{"compound": "low-cristobalite SiO2(101) (single-silanol coverage: 4.9 nm⁻²)", "system": "band of the Si-O stretch of OH bonded to Si (the higher in wavenumber of 2 such; 3 modes per cell) at the reacting site after the step O-SiMe3* + Sn(NMe2)4 → O-Sn(NMe2)3* + SiMe3(NMe2) (earlier: SiMe3(NMe2) binds at O-H and loses NMe2 as HNMe2), 1.6 nm² cell", "method": "DFT (PBEsol)", "remark": "such values missed their lab check in r2SCAN+rVV10; the product may have lower forms", "ω_harm (intensity-weighted mean) [cm⁻¹]": 976}